- pristine TiN(100), ordered monolayer of the thiol C12H23F3S (R-SH → RS* + ½ H2, R = 12,12,12-trifluorododecyl), molecular coverage 4.48 nm⁻², 2 per periodic cell: rev-vdW-DF2 (remark: this kind of calculation missed its lab check) monolayer height, measured from the uncoated surface's highest atom to the molecules' highest atom with H omitted 15.0 Å
- clean h-La₂O₃(0001) surface, ordered monolayer of the carboxylic acid C9H18O2 (R-COOH → RCOO* + H*, R = octyl, H* on a surface anion), molecular coverage 4.99 nm⁻², 2 per periodic cell: rev-vdW-DF2 (remark: this kind of calculation missed its lab check; includes a rearrangement of the surface) monolayer height, measured from the uncoated surface's highest atom to the molecules' highest atom with H omitted 12.5 Å
- pristine NiAl(110), ordered monolayer of the phosphonic acid C18H39O3P (R-PO(OH)2 → RPO3H* + ½ H2, R = octadecyl), molecular coverage 3.46 nm⁻², 2 per periodic cell: rev-vdW-DF2 (remark: this kind of calculation missed its lab check) monolayer height, measured from the uncoated surface's highest atom to the molecules' highest atom with H omitted 17.2 Å
- bare (111)-oriented iridium surface, ordered monolayer of the phosphonic acid C11H23O3P (R-PO(OH)2 → RPO3H* + ½ H2, R = undec-10-enyl), molecular coverage 3.93 nm⁻², 1 per periodic cell: rev-vdW-DF2 (remark: this kind of calculation missed its lab check) monolayer height, measured from the uncoated surface's highest atom to the molecules' highest atom with H omitted 12.6 Å
- bare Ru(10-10), ordered monolayer of the phosphonic acid C8H19O3P (R-PO(OH)2 → RPO3H* + ½ H2, R = octyl), 3.49 molecules per nm², 2 per cell: rev-vdW-DF2 (remark: this kind of calculation missed its lab check) monolayer height, measured from the uncoated surface's highest atom to the molecules' highest atom with H omitted 9.3 Å
- bare (111)-oriented nickel surface, ordered monolayer of the alkyne C20H38 (R-C≡CH → RCC* + ½ H2, R = octadecyl), molecular coverage 3.85 nm⁻², 1 per periodic cell: rev-vdW-DF2 (remark: this kind of calculation missed its lab check) monolayer height, measured from the uncoated surface's highest atom to the molecules' highest atom with H omitted 17.7 Å
- clean rutile SnO₂(110), ordered monolayer of the phosphonic acid C12H11O3P (R-PO(OH)2 → RPO3H* + H*, R = biphenyl-4-yl, H* on a surface anion), molecular coverage 3.11 nm⁻², 2 per periodic cell: rev-vdW-DF2 (remark: this kind of calculation missed its lab check; sensitive to the slab's thickness; a proton has passed between the heads, so the equation gives their average form) monolayer height, measured from the uncoated surface's highest atom to the molecules' highest atom with H omitted 8.4 Å
- bare AlN(10-10), ordered monolayer of the thiol C12H23F3S (R-SH → RS* + H*, R = 12,12,12-trifluorododecyl, H* on a surface anion), 3.24 molecules per nm², 1 per cell: rev-vdW-DF2 (remark: this kind of calculation missed its lab check) monolayer height, measured from the uncoated surface's highest atom to the molecules' highest atom with H omitted 12.5 Å
- Si(111), with one OH on each top Si atom, ordered monolayer of the aminosilane C8H21NSi (O-H* + R-SiMe2(NMe2) → O-SiMe2R* + HNMe2, R = butyl), molecular coverage 2.23 nm⁻², 2 per periodic cell: rev-vdW-DF2 (remark: this kind of calculation missed its lab check) monolayer height, measured from the uncoated surface's highest atom to the molecules' highest atom with H omitted 5.5 Å
- bare (111)-oriented rhodium surface, ordered monolayer of the carboxylic acid C7HF5O2 (R-COOH → RCOO* + ½ H2, R = pentafluorophenyl), molecular coverage 4.02 nm⁻², 2 per periodic cell: rev-vdW-DF2 (remark: this kind of calculation missed its lab check) monolayer height, measured from the uncoated surface's highest atom to the molecules' highest atom with H omitted 8.3 Å
- bare (111)-oriented palladium surface, ordered monolayer of the carboxylic acid C19H38O2 (R-COOH → RCOO* + ½ H2, R = octadecyl), molecular coverage 3.81 nm⁻², 1 per periodic cell: rev-vdW-DF2 (remark: this kind of calculation missed its lab check; r2SCAN+rVV10's magnetism here may be an artefact) monolayer height, measured from the uncoated surface's highest atom to the molecules' highest atom with H omitted 18.2 Å
- pristine RuO₂(110), ordered monolayer of the carboxylic acid C9H18O2 (R-COOH → RCOO* + H*, R = octyl, H* on a surface anion), molecular coverage 5.1 nm⁻², 2 per periodic cell: rev-vdW-DF2 (remark: this kind of calculation missed its lab check; r2SCAN+rVV10's magnetism here may be an artefact; not every molecule is bonded to the surface; protons moved, so the layer isn't quite the equation's product; without spin, though the layer may be magnetic) monolayer height, measured from the uncoated surface's highest atom to the molecules' highest atom with H omitted 11.2 Å
- clean α-Al₂O₃(1-102) surface, ordered monolayer of the thiol C6H6S (R-SH → RS* + H*, R = phenyl, H* on a surface anion), molecular coverage 2.74 nm⁻², 2 per periodic cell: rev-vdW-DF2 (remark: this kind of calculation missed its lab check) monolayer height, measured from the uncoated surface's highest atom to the molecules' highest atom with H omitted 3.8 Å
- bare Au(111), ordered monolayer of the sulfonic acid C12H26O3S (R-SO3H → RSO3* + ½ H2, R = dodecyl), 3.43 molecules per nm², 1 per cell: rev-vdW-DF2 (remark: this kind of calculation missed its lab check; without the herringbone reconstruction) monolayer height, measured from the uncoated surface's highest atom to the molecules' highest atom with H omitted 12.8 Å
- bare rutile GeO2(110), ordered monolayer of the phosphonic acid C18H39O3P (R-PO(OH)2 → RPO3H* + H*, R = octadecyl, H* on a surface anion), 4.2 molecules per nm², 3 per cell: rev-vdW-DF2 (remark: this kind of calculation missed its lab check; sensitive to the slab's thickness; not every molecule is bonded to the surface; protons moved, so the layer isn't quite the equation's product) monolayer height, measured from the uncoated surface's highest atom to the molecules' highest atom with H omitted 19.5 Å
- bare (110)-oriented tantalum surface, ordered monolayer of the carboxylic acid C12H24O3 (R-COOH → RCOO* + ½ H2, R = 11-hydroxyundecyl), molecular coverage 3.72 nm⁻², 2 per periodic cell: rev-vdW-DF2 (remark: this kind of calculation missed its lab check; a carboxylate has bent over, and binds through its carbon too) monolayer height, measured from the uncoated surface's highest atom to the molecules' highest atom with H omitted 11.6 Å
- bare WC(0001), ending in W, ordered monolayer of the amine C4H11N (R-NH2 → RNH2*, R = butyl), molecular coverage 3.9 nm⁻², 2 per periodic cell: rev-vdW-DF2 (remark: this kind of calculation missed its lab check) monolayer height, measured from the uncoated surface's highest atom to the molecules' highest atom with H omitted 5.8 Å
- pristine TiC(100), ordered monolayer of the phosphonic acid C12H27O3P (R-PO(OH)2 → RPO3H* + ½ H2, R = dodecyl), molecular coverage 4.29 nm⁻², 2 per periodic cell: rev-vdW-DF2 (remark: this kind of calculation missed its lab check) monolayer height, measured from the uncoated surface's highest atom to the molecules' highest atom with H omitted 15.0 Å
- bare tetragonal SrTiO3(001), TiO2-ended, ordered monolayer of the phosphonic acid C18H39O3P (R-PO(OH)2 → RPO3H* + H*, R = octadecyl, H* on a surface anion), molecular coverage 4.95 nm⁻², 3 per periodic cell: rev-vdW-DF2 (remark: this kind of calculation missed its lab check) monolayer height, measured from the uncoated surface's highest atom to the molecules' highest atom with H omitted 23.0 Å
- diamond(111):H at full coverage (one H per topmost C atom), ordered monolayer of the alkene C12H7F17 (C-H* + R-CH=CH2 → C-CH2CH2R*, R = 1H,1H,2H,2H-perfluorodecyl), molecular coverage 3.65 nm⁻², 2 per periodic cell: rev-vdW-DF2 (remark: this kind of calculation missed its lab check) monolayer height, measured from the uncoated surface's highest atom to the molecules' highest atom with H omitted 15.0 Å